First-principles data

With r2SCAN+rVV10, we obtain for Na2AsTe2 in P212121, orthorhombic a hole effective mass along b of 1.6 m_e, an effective hole mass along the crystallographic c axis of 3.1 m_e and a hole effective mass along the a axis of 3.1 m_e.

Calculations on K6HgSe4 in P63mc, hexagonal with r2SCAN+rVV10 yield an effective mass of holes in the a–b plane of 6.3 m_e and an effective hole mass along the crystallographic c axis of 0.89 m_e.

With r²SCAN, we obtain for PbP6N12H4 in Fmm2 an effective hole mass along the crystallographic c axis of 1.8 m_e, a hole effective mass along the a axis of 3.0 m_e and a hole effective mass along b of 8.5 m_e.

With r2SCAN+U, we obtain for ZnInVF6 in C2, monoclinic a hole mass 5° off [10−1] of 2.6 m_e, a hole effective mass along b of 6.8 m_e and a hole mass 10° off [101] of 21 m_e.